Within PET-OMat-S (machine-learned potential), NbRuCoAg (Pmmm, orthorhombic) is found to have a bulk elastic modulus of 187 GPa.